Task: estimate the r²SCAN result for Cm3P2S in Immm.
Answer: enthalpy of formation -1.9 eV atom⁻¹